Calculated properties

Compound & Symmetry & Theory & Result \\
\hline
orthorhombic CuSeSnTe$_2$Y & Cmcm & r²SCAN+rVV10 & number of electrons in occupied 4d states per Y atom 2.0; number of electrons in occupied 3d states per Cu atom 9.8; occupied Cu 3d band centre relative to the VBM -2.17 eV; number of electrons in occupied 5s states per Sn atom 1.9; occupied Sn 5s band centre relative to the VBM -6.20 eV; number of electrons in occupied 5p states per Sn atom 1.7 \\
Sc2MgGa9 & P4/mmm & DFT (r2SCAN) & Drude plasma energy ħΩ_p 6.45 eV; rms electron group velocity at E$_F$ 8.31 ×10⁵ m/s; electrical resistivity times electron MFP 10.6 ×10⁻¹⁶ Ω m²; plasma frequency along the direction where it is lowest 6.41 eV; plasma frequency along the direction where it is highest 6.47 eV; product of resistivity and electron mean free path along the most favourable axis 10.5 ×10⁻¹⁶ Ω m² \\